Simulation summary

At the PBEsol on r2SCAN geometries level, W vacancy (V_W) in amorphous W36Si14N50 (mean over sites) (remark: not checked against measurements; a learned potential made the glass; some hops don't start from their lowest state; sites were chosen for an easy hop of the host's atom) shows a barrier for a neighbouring W atom to hop in of 1.49 eV.

According to PBEsol on r2SCAN geometries, a vacancy of W in amorphous W4N (mean over sites) (remark: not checked against measurements; a learned potential made the glass; sites were chosen for an easy hop of the host's atom) has a barrier for a neighbouring W atom to hop in of 0.67 eV.

At the DFT-r2SCAN level, W vacancy (V_W) in amorphous WN (mean over sites) (remark: not checked against measurements; a learned potential made the glass; sites were chosen for an easy hop of the host's atom) shows a barrier for a neighbouring W atom to hop in of 1.21 eV.

At the RPBE on r2SCAN geometries level, W vacancy (V_W) in amorphous WSi2 (mean over sites) (remark: not checked against measurements; a learned potential made the glass; sites were chosen for an easy hop of the host's atom) shows a barrier for a neighbouring W atom to hop in of 2.23 eV.

At the DFT-r2SCAN level, a vacancy of W in amorphous W39Si23N38 (mean over sites) (remark: not checked against measurements; a learned potential made the glass; sites were chosen for an easy hop of the host's atom) shows a barrier for a neighbouring W atom to hop in of 1.47 eV.

At the DFT-r2SCAN level, W vacancy (V_W) in amorphous Ta40W35Si25 (mean over sites) (remark: not checked against measurements; a learned potential made the glass; only 2 sites gave a value; sites were chosen for an easy hop of the host's atom) shows a barrier for a neighbouring W atom to hop in of 1.55 eV.

According to PBEsol on r2SCAN geometries, W vacancy (V_W) in amorphous W2C (mean over sites) (remark: not checked against measurements; a learned potential made the glass; sites were chosen for an easy hop of the host's atom) has a barrier for a neighbouring W atom to hop in of 0.78 eV.